Simulation summary

In₃P₂As (P3m1, no. 156) / PET-OMat-S (machine-learned potential) / ΔE_f -0.23 eV per atom
PbSi₂CGe₂ (P3m1, no. 156) / r2SCAN+rVV10 (remark: doubtful: it includes the strain energy of another functional's geometry) / ΔE_f 0.32 eV per atom
ordered AlSb₀.₅As₀.₅ (P4̄m2, no. 115) / PBEsol / ΔE_f -0.24 eV per atom
PtPdNi₂Ge₄ (Pm, no. 6) / PBEsol / ΔE_f -0.41 eV per atom